DFT results

CoCu (space group R-3m), (0001) surface, 16.4 Å film; PBEsol+DMFT; largest long-lived d-shell local moment in the paramagnetic state 0.859 Bohr magnetons; maximum short-time (τ = 0) d-shell moment 1.623 Bohr magnetons; QP mass enhancement 2.228
IrRh2Pt (space group P4/mmm, no. 123); PBEsol+DMFT; largest long-lived d-shell local moment in the paramagnetic state 0.099 Bohr magnetons; maximum short-time (τ = 0) d-shell moment 1.296 Bohr magnetons; QP mass enhancement 1.113
CoNiCuAl3 (space group P4mm), (110) surface, 6.1 Å film; PBEsol+DMFT; largest long-lived d-shell local moment in the paramagnetic state 0.377 Bohr magnetons; maximum short-time (τ = 0) d-shell moment 1.374 Bohr magnetons; QP mass enhancement 1.429
Sr3Zr2RuO9 (space group P4/mmm), neutral O interstitial, 30-atom cell; PBEsol+DMFT; largest long-lived d-shell local moment in the paramagnetic state 1.647 Bohr magnetons; maximum short-time (τ = 0) d-shell moment 2.052 Bohr magnetons
La2MnReIn10 (space group I4/mmm, no. 139); PBEsol+DMFT; largest long-lived d-shell local moment in the paramagnetic state 3.197 Bohr magnetons; maximum short-time (τ = 0) d-shell moment 3.386 Bohr magnetons
Mn3N2 (space group P4/mmm), Ge substituting for Mn (5-fold site), 1 in 24; PBEsol+DMFT; largest long-lived d-shell local moment in the paramagnetic state 4.435 Bohr magnetons; maximum short-time (τ = 0) d-shell moment 4.503 Bohr magnetons
SrRu2Ge2(101) (space group I4/mmm, no. 139), 11.9 Å slab; PBEsol+DMFT; largest long-lived d-shell local moment in the paramagnetic state 0.239 Bohr magnetons; maximum short-time (τ = 0) d-shell moment 1.451 Bohr magnetons; QP mass enhancement 1.197
Pt2NiZn (space group P4/mmm); PBEsol+DMFT; largest long-lived d-shell local moment in the paramagnetic state 0.373 Bohr magnetons; maximum short-time (τ = 0) d-shell moment 1.036 Bohr magnetons
Ni5Al(10-10) (space group P-62m, no. 189), 3.7 Å slab; PBEsol+DMFT; largest long-lived d-shell local moment in the paramagnetic state 0.444 Bohr magnetons; maximum short-time (τ = 0) d-shell moment 1.011 Bohr magnetons; QP mass enhancement 2.872
RuIrO4 (space group Cmmm, no. 65), neutral iridium vacancy, 24 atoms per supercell; PBEsol+DMFT; largest long-lived d-shell local moment in the paramagnetic state 0.580 Bohr magnetons; maximum short-time (τ = 0) d-shell moment 1.705 Bohr magnetons
CrHfCN (space group P4/mmm, no. 123), substitutional silicon impurity at the carbon site, 1/8 substitution; PBEsol+DMFT; largest long-lived d-shell local moment in the paramagnetic state 2.795 Bohr magnetons; maximum short-time (τ = 0) d-shell moment 3.095 Bohr magnetons
Mn2FeSn (space group Cmcm, no. 63); PBEsol+DMFT; largest long-lived d-shell local moment in the paramagnetic state 2.251 Bohr magnetons; maximum short-time (τ = 0) d-shell moment 2.807 Bohr magnetons
Mo2V2S5Te3 (space group Cm); PBEsol+DMFT; largest long-lived d-shell local moment in the paramagnetic state 0.387 Bohr magnetons; maximum short-time (τ = 0) d-shell moment 1.895 Bohr magnetons
NbPd6Zn (space group P4/mmm, no. 123); PBEsol+DMFT; largest long-lived d-shell local moment in the paramagnetic state 0.076 Bohr magnetons; maximum short-time (τ = 0) d-shell moment 1.734 Bohr magnetons
Ni8Al (space group I4/mmm, no. 139), neutral nickel vacancy (next to 2 Al and 10 Ni), 27 atoms per supercell; PBEsol+DMFT; largest long-lived d-shell local moment in the paramagnetic state 0.315 Bohr magnetons; maximum short-time (τ = 0) d-shell moment 1.037 Bohr magnetons
Zr2MnIr2NiAl2 (space group P-4m2, no. 115), neutral aluminum antisite on the manganese site, 32 atoms per supercell; PBEsol+DMFT; largest long-lived d-shell local moment in the paramagnetic state 0.484 Bohr magnetons; maximum short-time (τ = 0) d-shell moment 1.921 Bohr magnetons
cobalt distannide (space group I4/mcm, no. 140), substitutional tantalum impurity at the tin site, 1/16 substitution; PBEsol+DMFT; largest long-lived d-shell local moment in the paramagnetic state 0.169 Bohr magnetons; maximum short-time (τ = 0) d-shell moment 1.390 Bohr magnetons
Fe2PtPdSi2 (space group P4mm), Os substituting for Fe, 1 in 8; PBEsol+DMFT; largest long-lived d-shell local moment in the paramagnetic state 1.727 Bohr magnetons; maximum short-time (τ = 0) d-shell moment 2.242 Bohr magnetons
Rb4CuSi2O7 (space group P-1, no. 2), neutral rubidium interstitial, 28 atoms per supercell; PBEsol+DMFT; largest long-lived d-shell local moment in the paramagnetic state 0.831 Bohr magnetons; maximum short-time (τ = 0) d-shell moment 0.934 Bohr magnetons
TaCo5 (space group Cmmm), (100) surface, 3.6 Å film; PBEsol+DMFT; largest long-lived d-shell local moment in the paramagnetic state 1.231 Bohr magnetons; maximum short-time (τ = 0) d-shell moment 1.746 Bohr magnetons; QP mass enhancement 3.351
SrMnNiGe2 (space group I-4m2, no. 119); PBEsol+DMFT; largest long-lived d-shell local moment in the paramagnetic state 2.431 Bohr magnetons; maximum short-time (τ = 0) d-shell moment 2.925 Bohr magnetons
silicon, substitutional cobalt impurity, 1/32 substitution; PBEsol+DMFT; largest long-lived d-shell local moment in the paramagnetic state 0.219 Bohr magnetons; maximum short-time (τ = 0) d-shell moment 1.275 Bohr magnetons
FeP (space group C2/m); PBEsol+DMFT; largest long-lived d-shell local moment in the paramagnetic state 0.226 Bohr magnetons; maximum short-time (τ = 0) d-shell moment 1.655 Bohr magnetons; QP mass enhancement 1.383
TaMoN (space group P4/nmm, no. 129); PBEsol+DMFT; largest long-lived d-shell local moment in the paramagnetic state 0.078 Bohr magnetons; maximum short-time (τ = 0) d-shell moment 1.710 Bohr magnetons; QP mass enhancement 1.051